DFT (r2SCAN) run on MoSi2-type Zr2Pd (I4/mmm) finished: √⟨u_c²⟩ of Zr at 298 K = 0.082 Å, rms thermal displacement of Zr atoms normal to the c axis at 298 K = 0.074 Å, √⟨u_c²⟩ of Pd at 298 K = 0.108 Å, rms thermal displacement of Pd atoms normal to the c axis at 298 K = 0.115 Å
DFT (r2SCAN) run on TaMnP (Pnma) finished: root mean square displacement (RMSD) of P along the crystallographic a axis at 298 K = 0.059 Å, RMS atomic displacement (P, b axis, 298 K) = 0.057 Å, √⟨u_c²⟩ of P at 298 K = 0.062 Å
DFT (r2SCAN) run on tetragonal Ti3Si2 (P4/mbm) finished: √⟨u_c²⟩ of Ti at 298 K = 0.067 Å, rms thermal displacement of Ti atoms normal to the c axis at 298 K = 0.061 Å, √⟨u_c²⟩ of Si at 298 K = 0.068 Å, rms thermal displacement of Si atoms normal to the c axis at 298 K = 0.061 Å
DFT (r2SCAN) run on monoclinic La(CN2)F (P2_1/m) finished: root mean square displacement (RMSD) of La along the crystallographic a axis at 298 K = 0.082 Å, RMS atomic displacement (La, b axis, 298 K) = 0.072 Å, √⟨u_c²⟩ of La at 298 K = 0.075 Å, root mean square displacement (RMSD) of C along the crystallographic a axis at 298 K = 0.081 Å, RMS atomic displacement (C, b axis, 298 K) = 0.096 Å, √⟨u_c²⟩ of C at 298 K = 0.087 Å
DFT (r2SCAN) run on tetragonal ZnGaAlSe4 (I-4) finished: √⟨u_c²⟩ of Zn at 298 K = 0.115 Å, rms thermal displacement of Zn atoms normal to the c axis at 298 K = 0.110 Å, √⟨u_c²⟩ of Ga at 298 K = 0.093 Å, rms thermal displacement of Ga atoms normal to the c axis at 298 K = 0.105 Å, √⟨u_c²⟩ of Al at 298 K = 0.098 Å, rms thermal displacement of Al atoms normal to the c axis at 298 K = 0.096 Å
r2SCAN+rVV10 run on Sr2MgSb2 (Cmc21) finished: root mean square displacement (RMSD) of Sr along the crystallographic a axis at 298 K = 0.108 Å, RMS atomic displacement (Sr, b axis, 298 K) = 0.122 Å, √⟨u_c²⟩ of Sr at 298 K = 0.136 Å, root mean square displacement (RMSD) of Mg along the crystallographic a axis at 298 K = 0.103 Å, RMS atomic displacement (Mg, b axis, 298 K) = 0.116 Å, √⟨u_c²⟩ of Mg at 298 K = 0.129 Å
DFT (r2SCAN) run on orthorhombic Li4TiO4 (Cmcm) finished: root mean square displacement (RMSD) of Li along the crystallographic a axis at 298 K = 0.104 Å, RMS atomic displacement (Li, b axis, 298 K) = 0.104 Å, √⟨u_c²⟩ of Li at 298 K = 0.105 Å, root mean square displacement (RMSD) of Ti along the crystallographic a axis at 298 K = 0.066 Å, RMS atomic displacement (Ti, b axis, 298 K) = 0.071 Å, √⟨u_c²⟩ of Ti at 298 K = 0.066 Å
DFT (r2SCAN) run on tetragonal HoBi2O4Br (P4/mmm) finished: √⟨u_c²⟩ of Br at 298 K = 0.129 Å, rms thermal displacement of Br atoms normal to the c axis at 298 K = 0.116 Å
DFT (r2SCAN) run on tetragonal BaCu4TiO(PO4)4 (P42_12) finished: √⟨u_c²⟩ of P at 298 K = 0.078 Å, rms thermal displacement of P atoms normal to the c axis at 298 K = 0.068 Å, √⟨u_c²⟩ of O at 298 K = 0.099 Å, rms thermal displacement of O atoms normal to the c axis at 298 K = 0.095 Å
r2SCAN+U run on BiMg2FeO6 (R3) finished: √⟨u_c²⟩ of O at 298 K = 0.076 Å, rms thermal displacement of O atoms normal to the c axis at 298 K = 0.071 Å
r2SCAN+rVV10 run on UO2(OH)2 (Cmce) finished: root mean square displacement (RMSD) of H along the crystallographic a axis at 298 K = 0.156 Å, RMS atomic displacement (H, b axis, 298 K) = 0.118 Å, √⟨u_c²⟩ of H at 298 K = 0.169 Å
r2SCAN+rVV10 run on hexagonal ordered W0.5Mo0.5Se2 (P-6m2) finished: √⟨u_c²⟩ of W at 298 K = 0.075 Å, rms thermal displacement of W atoms normal to the c axis at 298 K = 0.060 Å, √⟨u_c²⟩ of Mo at 298 K = 0.077 Å, rms thermal displacement of Mo atoms normal to the c axis at 298 K = 0.062 Å, √⟨u_c²⟩ of Se at 298 K = 0.080 Å, rms thermal displacement of Se atoms normal to the c axis at 298 K = 0.072 Å
DFT (r2SCAN) run on M'-YbTaO4 finished: root mean square displacement (RMSD) of Yb along the crystallographic a axis at 298 K = 0.060 Å, RMS atomic displacement (Yb, b axis, 298 K) = 0.065 Å, √⟨u_c²⟩ of Yb at 298 K = 0.061 Å, root mean square displacement (RMSD) of Ta along the crystallographic a axis at 298 K = 0.056 Å, RMS atomic displacement (Ta, b axis, 298 K) = 0.059 Å, √⟨u_c²⟩ of Ta at 298 K = 0.053 Å
r2SCAN+rVV10 run on 1T-HfSe2 (P-3m1) finished: √⟨u_c²⟩ of Hf at 298 K = 0.119 Å, rms thermal displacement of Hf atoms normal to the c axis at 298 K = 0.081 Å, √⟨u_c²⟩ of Se at 298 K = 0.098 Å, rms thermal displacement of Se atoms normal to the c axis at 298 K = 0.088 Å
DFT (r2SCAN) run on orthorhombic Ti3InO (Cmcm) finished: root mean square displacement (RMSD) of O along the crystallographic a axis at 298 K = 0.067 Å, RMS atomic displacement (O, b axis, 298 K) = 0.074 Å, √⟨u_c²⟩ of O at 298 K = 0.080 Å
r2SCAN+U run on monoclinic Cu2Mn3O8 (C2/m) finished: root mean square displacement (RMSD) of Cu along the crystallographic a axis at 298 K = 0.068 Å, RMS atomic displacement (Cu, b axis, 298 K) = 0.066 Å, √⟨u_c²⟩ of Cu at 298 K = 0.080 Å, root mean square displacement (RMSD) of Mn along the crystallographic a axis at 298 K = 0.064 Å, RMS atomic displacement (Mn, b axis, 298 K) = 0.053 Å, √⟨u_c²⟩ of Mn at 298 K = 0.055 Å
r2SCAN+U run on CaFe3O(PO4)3 (P21/m) finished: root mean square displacement (RMSD) of P along the crystallographic a axis at 298 K = 0.079 Å, RMS atomic displacement (P, b axis, 298 K) = 0.064 Å, √⟨u_c²⟩ of P at 298 K = 0.068 Å, root mean square displacement (RMSD) of O along the crystallographic a axis at 298 K = 0.104 Å, RMS atomic displacement (O, b axis, 298 K) = 0.094 Å, √⟨u_c²⟩ of O at 298 K = 0.094 Å
DFT (r2SCAN) run on orthorhombic CaZn2WN4 (Pmn2_1) finished: root mean square displacement (RMSD) of Ca along the crystallographic a axis at 298 K = 0.076 Å, RMS atomic displacement (Ca, b axis, 298 K) = 0.104 Å, √⟨u_c²⟩ of Ca at 298 K = 0.104 Å, root mean square displacement (RMSD) of Zn along the crystallographic a axis at 298 K = 0.084 Å, RMS atomic displacement (Zn, b axis, 298 K) = 0.083 Å, √⟨u_c²⟩ of Zn at 298 K = 0.083 Å
r2SCAN+U run on trirutile Cr2WO6 finished: √⟨u_c²⟩ of Cr at 298 K = 0.050 Å, rms thermal displacement of Cr atoms normal to the c axis at 298 K = 0.056 Å, √⟨u_c²⟩ of W at 298 K = 0.047 Å, rms thermal displacement of W atoms normal to the c axis at 298 K = 0.052 Å, √⟨u_c²⟩ of O at 298 K = 0.062 Å, rms thermal displacement of O atoms normal to the c axis at 298 K = 0.070 Å
r2SCAN+rVV10 run on rhombohedral Ga7Te10 (R32) finished: √⟨u_c²⟩ of Ga at 298 K = 0.114 Å, rms thermal displacement of Ga atoms normal to the c axis at 298 K = 0.120 Å, √⟨u_c²⟩ of Te at 298 K = 0.128 Å, rms thermal displacement of Te atoms normal to the c axis at 298 K = 0.120 Å
r2SCAN+rVV10 run on monoclinic C4H3AgN2O (P2_1/c) finished: root mean square displacement (RMSD) of O along the crystallographic a axis at 298 K = 0.179 Å, RMS atomic displacement (O, b axis, 298 K) = 0.167 Å, √⟨u_c²⟩ of O at 298 K = 0.125 Å, root mean square displacement (RMSD) of N along the crystallographic a axis at 298 K = 0.134 Å, RMS atomic displacement (N, b axis, 298 K) = 0.138 Å, √⟨u_c²⟩ of N at 298 K = 0.106 Å
DFT (r2SCAN) run on rhombohedral Sr2CuO2Br (R-3m) finished: √⟨u_c²⟩ of Br at 298 K = 0.108 Å, rms thermal displacement of Br atoms normal to the c axis at 298 K = 0.123 Å
r2SCAN+rVV10 run on monoclinic In4Se3S2 (C2/m) finished: root mean square displacement (RMSD) of In along the crystallographic a axis at 298 K = 0.111 Å, RMS atomic displacement (In, b axis, 298 K) = 0.097 Å, √⟨u_c²⟩ of In at 298 K = 0.110 Å, root mean square displacement (RMSD) of Se along the crystallographic a axis at 298 K = 0.101 Å, RMS atomic displacement (Se, b axis, 298 K) = 0.093 Å, √⟨u_c²⟩ of Se at 298 K = 0.101 Å
DFT (r2SCAN) run on ScCoB4 (Pbam) finished: root mean square displacement (RMSD) of Sc along the crystallographic a axis at 298 K = 0.060 Å, RMS atomic displacement (Sc, b axis, 298 K) = 0.060 Å, √⟨u_c²⟩ of Sc at 298 K = 0.055 Å, root mean square displacement (RMSD) of Co along the crystallographic a axis at 298 K = 0.052 Å, RMS atomic displacement (Co, b axis, 298 K) = 0.051 Å, √⟨u_c²⟩ of Co at 298 K = 0.051 Å
DFT (r2SCAN) run on monoclinic Ag2SiSe3 (P2_1/c) finished: root mean square displacement (RMSD) of Se along the crystallographic a axis at 298 K = 0.127 Å, RMS atomic displacement (Se, b axis, 298 K) = 0.132 Å, √⟨u_c²⟩ of Se at 298 K = 0.133 Å
DFT (r2SCAN) run on M-type LuTaO4 (C2/c) finished: root mean square displacement (RMSD) of O along the crystallographic a axis at 298 K = 0.077 Å, RMS atomic displacement (O, b axis, 298 K) = 0.074 Å, √⟨u_c²⟩ of O at 298 K = 0.077 Å
r2SCAN+rVV10 run on hexagonal ZnTe (P6_422) finished: √⟨u_c²⟩ of Zn at 298 K = 0.142 Å, rms thermal displacement of Zn atoms normal to the c axis at 298 K = 0.134 Å, √⟨u_c²⟩ of Te at 298 K = 0.125 Å, rms thermal displacement of Te atoms normal to the c axis at 298 K = 0.105 Å
r2SCAN+U run on trigonal NiU2O6 (P321) finished: √⟨u_c²⟩ of Ni at 298 K = 0.078 Å, rms thermal displacement of Ni atoms normal to the c axis at 298 K = 0.069 Å, √⟨u_c²⟩ of U at 298 K = 0.057 Å, rms thermal displacement of U atoms normal to the c axis at 298 K = 0.062 Å, √⟨u_c²⟩ of O at 298 K = 0.089 Å, rms thermal displacement of O atoms normal to the c axis at 298 K = 0.087 Å
r2SCAN+rVV10 run on orthorhombic RbEuSiS4 (P2_12_12_1) finished: root mean square displacement (RMSD) of Rb along the crystallographic a axis at 298 K = 0.200 Å, RMS atomic displacement (Rb, b axis, 298 K) = 0.157 Å, √⟨u_c²⟩ of Rb at 298 K = 0.130 Å, root mean square displacement (RMSD) of Eu along the crystallographic a axis at 298 K = 0.102 Å, RMS atomic displacement (Eu, b axis, 298 K) = 0.111 Å, √⟨u_c²⟩ of Eu at 298 K = 0.116 Å
r2SCAN+U run on triclinic SrMgCo(PO4)2 (P-1) finished: root mean square displacement (RMSD) of Sr along the crystallographic a axis at 298 K = 0.105 Å, RMS atomic displacement (Sr, b axis, 298 K) = 0.092 Å, √⟨u_c²⟩ of Sr at 298 K = 0.087 Å, root mean square displacement (RMSD) of Mg along the crystallographic a axis at 298 K = 0.078 Å, RMS atomic displacement (Mg, b axis, 298 K) = 0.146 Å, √⟨u_c²⟩ of Mg at 298 K = 0.117 Å
DFT (r2SCAN) run on orthorhombic ZrCrSi (Pnma) finished: root mean square displacement (RMSD) of Zr along the crystallographic a axis at 298 K = 0.061 Å, RMS atomic displacement (Zr, b axis, 298 K) = 0.063 Å, √⟨u_c²⟩ of Zr at 298 K = 0.061 Å, root mean square displacement (RMSD) of Cr along the crystallographic a axis at 298 K = 0.069 Å, RMS atomic displacement (Cr, b axis, 298 K) = 0.087 Å, √⟨u_c²⟩ of Cr at 298 K = 0.063 Å
DFT (r2SCAN) run on rhombohedral Ag3BO3 (R-3c) finished: √⟨u_c²⟩ of Ag at 298 K = 0.167 Å, rms thermal displacement of Ag atoms normal to the c axis at 298 K = 0.135 Å, √⟨u_c²⟩ of B at 298 K = 0.136 Å, rms thermal displacement of B atoms normal to the c axis at 298 K = 0.125 Å, √⟨u_c²⟩ of O at 298 K = 0.190 Å, rms thermal displacement of O atoms normal to the c axis at 298 K = 0.140 Å